Calculations on USiO4 [I41/amd] with r2SCAN+U yield a D<sub>calc</sub> of 7.14 g/cc and an energy relative to competing phases of -12 meV per atom. When it is measured, the density is 7.185 g/cm³ (coffinite, X-ray).
Calculations on Y<sub>9</sub>HgTaWMo<sub>4</sub>O<sub>32</sub> [P2] with DFT-PBEsol yield a D<sub>calc</sub> of 6.30 g/cc and an energy relative to competing phases of 31 meV per atom.
With DFT-r2SCAN, we obtain for CoPt [Pmma] a D<sub>calc</sub> of 15.79 g/cc, an energy relative to competing phases of 6 meV per atom, a cohesive energy of the solid of 5.34 eV per atom and a total density of states (TDOS) at E<sub>F</sub> of 0.66 per eV per atom. As measured, CoPt (P4/mmm) has a density of 15.5 g/cm³ (permanent magnet grade).
With DFT-r2SCAN, we obtain for Na2Ba3Zr(PO4)4 [P-3] a D<sub>calc</sub> of 3.88 g/cc, an energy relative to competing phases of 12 meV per atom and a cohesive energy of the solid of 5.76 eV per atom.